{"formula": "ZrSnSe3S", "sg": "Pmn21", "xc": "r2SCAN+rVV10", "B/G ratio": 1.78, "compressional wave velocity [km s⁻¹]": 3.21, "shear sound velocity [km s⁻¹]": 1.82, "mean sound speed [km s⁻¹]": 2.02, "T_Debye [K]": 204, "minimum lattice thermal conductivity κ_min [W m-1 K-1]": 0.44}
{"formula": "BaCaFeF7", "sg": "P2/c", "xc": "r2SCAN+U", "shear modulus μ [GPa]": 26.1, "elastic modulus [GPa]": 68.9, "ν": 0.32, "mass per unit volume [g/cm^3]": 4.31, "bulk modulus of elasticity [GPa]": 63.4, "A^U": 0.61}